DFT results

At the DFT-LDA level, ordered K1.5Na0.5Te [No. 115] (remark: doubtful) shows a harmonic mean of the directional hole effective masses of 2.520 m0.
When GeTe (R3m) is measured, the hole mass is 0.3 m_e (2e+20 carriers per cm³, density-of-states). At the DFT (PBEsol) level, alpha-GeTe shows a harmonic mean of the directional hole effective masses of 0.123 m0.
According to DFT-LDA, Si2GeO6 [No. 5] (remark: doubtful) has a harmonic mean of the directional hole effective masses of 3.289 m0.
At the vdW-DF-C09 level, a nanosheet of ordered Sn0.75Ge0.25SSe [No. 156] (2-layer) shows a harmonic mean of the directional hole effective masses of 0.499 m0.
According to DFT (PBE), Be2LaScO5 [No. 9] has a harmonic mean of the directional hole effective masses of 1.242 m0.
According to r2SCAN meta-GGA, SnSi2Ge3C6 [No. 8] has a harmonic mean of the directional hole effective masses of 0.419 m0 and a ΔE_mix vs. Cm SnSi5C6 and Cm SnGe5C6 of 8.394 meV per atom.
At the DFT-LDA level, a nanosheet of Sb2Te3 [No. 166] (1-layer slab) shows a harmonic mean of the directional hole effective masses of 0.194 m0.
According to r2SCAN meta-GGA, KGeI3 [R3m] has a harmonic mean of the directional hole effective masses of 0.222 m0.
According to r2SCAN meta-GGA, In2GaB3Al2P8 [No. 6] has a harmonic mean of the directional hole effective masses of 0.289 m0 and a ΔE_mix vs. Amm2 InGa2AlP4 and Amm2 InB2AlP4 of 26.86 meV per atom.
At the PBE+D3(BJ) level, ordered Mg0.5Zn0.5Sn0.5Ge0.5O3 [No. 146] shows a harmonic mean of the directional hole effective masses of 2.271 m0.
According to r2SCAN meta-GGA, a sheet of In2Ga2SSe3 [Cm] (2 layers) has a harmonic mean of the directional hole effective masses of 3.060 m0.
According to DFT (PBEsol), LaBi3Sc2Al2O12 [No. 81] has a harmonic mean of the directional hole effective masses of 0.737 m0.
At the DFT (PBEsol) level, Bi2SeSI2 [No. 26] shows a harmonic mean of the directional hole effective masses of 1.078 m0.
According to DFT (PBEsol), Zn6Te3S2Se [No. 115] has a harmonic mean of the directional hole effective masses of 0.214 m0 and a ΔE_mix vs. P-4m2 Zn6S5Se and P-4m2 Zn6Te5Se of 42.99 meV per atom.
According to DFT (PBEsol), In2ScGaAl4O12 [No. 1] (remark: doubtful) has a harmonic mean of the directional hole effective masses of 4.269 m0.
According to r²SCAN+rVV10, AlGa2B3N3As3 [P-62m] has a harmonic mean of the directional hole effective masses of 0.213 m0.
According to PBE+D4, a nanosheet of BiSbS3 [No. 8] (2-layer) (remark: doubtful) has a harmonic mean of the directional hole effective masses of 3.244 m0.
At the DFT (PBEsol) level, ordered AlP0.2Sb0.6As0.2 [No. 8] shows a harmonic mean of the directional hole effective masses of 0.319 m0 and a ΔE_mix vs. Imm2 Al5PAs4 and Imm2 Al5PSb4 of 10.74 meV per atom.
According to PBE+D3(BJ), Li4Ga2AlInO8 [C2] has a harmonic mean of the directional hole effective masses of 1.761 m0.
At the vdW-DF-cx level, ordered Sc0.4In0.2Al0.2Ga0.2N [No. 8] shows a harmonic mean of the directional hole effective masses of 0.485 m0.
At the DFT (PBE) level, ordered Ge0.5Si0.5O2 [No. 150] (remark: doubtful) shows a harmonic mean of the directional hole effective masses of 2.194 m0.
According to mBJ, La2LuScO6 [R3] has a harmonic mean of the directional hole effective masses of 1.504 m0.
At the r²SCAN+rVV10 level, ordered Hf0.25Zr0.25Ti0.5O2 [No. 89] (remark: doubtful) shows a harmonic mean of the directional hole effective masses of 2.677 m0.
According to DFT (PBEsol), Cu2ClBr [Pmc21] has a harmonic mean of the directional hole effective masses of 0.598 m0, a GH of 11.86 GPa and an E_VRH of 33.31 GPa.
At the revPBE level, ordered Hg0.25Zn0.75Te0.75Se0.25 [No. 8] shows a harmonic mean of the directional hole effective masses of 0.158 m0.
At the r2SCAN meta-GGA level, ordered SrBrCl0.5I0.5 [No. 156] shows a harmonic mean of the directional hole effective masses of 2.672 m0.
According to DFT (PBEsol), ordered Sr0.5Ca0.5MgO4 [No. 2] has a harmonic mean of the directional hole effective masses of 1.354 m0, a GH of 37.80 GPa, an E_VRH of 101.7 GPa, a maximum zone-centre phonon frequency ω_max of the modelled cell of 911.7 cm^-1, a ΔE_mix vs. P21/c CaMgO4 and P21/c SrMgO4 of 3.119 meV per atom and a Voigt-Reuss-Hill Poisson ratio ν_VRH of 0.345.
According to LDA+U, VAsO5 [No. 2] (remark: doubtful) has a harmonic mean of the directional hole effective masses of 7.045 m0.
At the DFT-LDA level, Sb2Se3 [No. 62] shows a harmonic mean of the directional hole effective masses of 0.409 m0.
At the r²SCAN+rVV10 level, AlB2N3 [No. 119] shows a harmonic mean of the directional hole effective masses of 0.754 m0.
According to DFT (PBEsol), ordered AlAs0.375P0.125Sb0.5 [No. 160] has a harmonic mean of the directional hole effective masses of 0.199 m0 and a ΔE_mix vs. R3m Al2AsSb and R3m Al2PSb of 0.991 meV per atom.
According to r²SCAN+D3(BJ), a nanosheet of In3Ga3Se5Te [No. 8] (1-layer slab) (remark: doubtful) has a harmonic mean of the directional hole effective masses of 6.067 m0.